diamond cubic silicon, In_Si–Niᵢ pair, net spin 1 μB at charge 0 and 0 μB at charge -1, in a metastable form at charge -1 by DFT (r2SCAN) (remark: such values missed their lab check) → FWHM at 0 K of the luminescence from electron capture by a centre of charge 0 0.07 eV, spectral width of the emission at T = 0 K (h⁺ capture, initial q = -1) 0.07 eV
β-Si3N4 [P63/m], C on Si's site, net spin 1 μB at charge -3 and 0 μB at charge -4 by DFT (r2SCAN) (remark: one charge is never the lowest (negative U); it has rearranged away from the named sites; the same atoms are lower as another defect; an unsure charge correction; such values missed their lab check) → spectral width of the emission at T = 0 K (h⁺ capture, initial q = -4) 0.57 eV
HfZrO4 [Pc], S on O's site, on the O site with 2 Hf + 1 Zr neighbours at a mean 2.11 Å, net spin 1 μB at charge +3 and 0 μB at charge +2, in a metastable form at charge +2 by DD-r²SCAN (remark: one charge is never the lowest (negative U); such values missed their lab check) → FWHM at 0 K of the luminescence from electron capture by a centre of charge +3 0.67 eV
monoclinic hafnium oxide [P2₁/c, #14], v_O–v_O pair, on the O site with 4 Hf neighbours at a mean 2.20 Å and the O site with 3 Hf neighbours at a mean 2.08 Å, net spin 1 μB at charge +1 and 0 μB at charge 0 by DD-r²SCAN (remark: the host also self-traps holes; such values missed their lab check) → spectral width of the emission at T = 0 K (h⁺ capture, initial q = 0) 0.44 eV
rutile SnO2 [P42/mnm], Sc on Sn's site, net spin 1 μB at charge 0 and 0 μB at charge -1 by DFT (r2SCAN) (remark: depends on the cell's size; such values missed their lab check) → FWHM at 0 K of the luminescence from electron capture by a centre of charge 0 0.36 eV
rutile (titanium dioxide), Pt_Ti, net spin 1 μB at charge -1 and 0 μB at charge -2 by HISS (remark: the spin is unsure; a lower electronic state was found; depends on the cell's size; the host also self-traps holes; such values missed their lab check) → spectral width of the emission at T = 0 K (h⁺ capture, initial q = -2) 0.49 eV
4H-silicon carbide [P6₃mc, #186], v_C–Hᵢ pair, on the quasi-cubic site of C, net spin 1 μB at charge +2 and 0 μB at charge +1, in a metastable form at charge +2 by DFT (r2SCAN) (remark: one charge is never the lowest (negative U); such values missed their lab check) → FWHM at 0 K of the luminescence from electron capture by a centre of charge +2 0.43 eV
cubic diamond (carbon), Ag_C, net spin 3 μB at charge 0 and 2 μB at charge -1 by DFT (r2SCAN) (remark: the spin is unsure; such values missed their lab check) → spectral width of the emission at T = 0 K (h⁺ capture, initial q = -1) 0.17 eV
Si2N2O [Cmc21], F on O's site, net spin 1 μB at charge 0 and 0 μB at charge -1, in a metastable form at charge -1 by hybrid DFT (HSE06) (remark: one charge is never the lowest (negative U); such values missed their lab check) → spectral width of the emission at T = 0 K (h⁺ capture, initial q = -1) 0.64 eV
α-gallium nitride, In_Ga–v_Ga pair, net spin 3 μB at charge 0 and 2 μB at charge -1 by DD-r²SCAN (remark: the spin is unsure; such values missed their lab check) → FWHM at 0 K of the luminescence from electron capture by a centre of charge 0 0.37 eV, spectral width of the emission at T = 0 K (h⁺ capture, initial q = -1) 0.34 eV
wurtzite aluminum nitride, Oᵢ, net spin 1 μB at charge +1 and 0 μB at charge 0 by DD-r²SCAN (remark: the same atoms are lower as another defect; such values missed their lab check) → FWHM at 0 K of the luminescence from electron capture by a centre of charge +1 0.48 eV
alpha-quartz silica, Al_Si–Fᵢ pair, net spin 1 μB at charge -1 and 0 μB at charge -2 by HISS (remark: it has rearranged away from the named sites; the pair isn't bound at some charges; such values missed their lab check) → FWHM at 0 K of the luminescence from electron capture by a centre of charge -1 0.81 eV, spectral width of the emission at T = 0 K (h⁺ capture, initial q = -2) 0.66 eV
sapphire (alumina), Moᵢ, net spin 1 μB at charge +1 and 0 μB at charge 0 by hybrid DFT (HSE06) (remark: such values missed their lab check) → FWHM at 0 K of the luminescence from electron capture by a centre of charge +1 0.73 eV, spectral width of the emission at T = 0 K (h⁺ capture, initial q = 0) 0.74 eV
2H-tungsten diselenide [P6₃/mmc, #194], Re_W, net spin 0 μB at charge +1 and 1 μB at charge 0 by HISS (remark: such values missed their lab check) → spectral width of the emission at T = 0 K (h⁺ capture, initial q = 0) 0.16 eV
monoclinic zirconia [P2₁/c, #14], Mn_Zr, net spin 4 μB at charge +1 and 3 μB at charge 0 by HISS (remark: the spin is unsure; such values missed their lab check) → FWHM at 0 K of the luminescence from electron capture by a centre of charge +1 0.55 eV
β-Ga2O3 [C2/m], Sn on Ga's site next to a vacancy of O, on the Ga site with 6 O neighbours at a mean 2.00 Å and the O site with 4 Ga neighbours at a mean 2.01 Å, net spin 1 μB at charge +2 and 0 μB at charge +1, in a metastable form at charge +2 and +1 by HISS (remark: one charge is never the lowest (negative U); the pair isn't bound at some charges; such values missed their lab check) → FWHM at 0 K of the luminescence from electron capture by a centre of charge +2 0.48 eV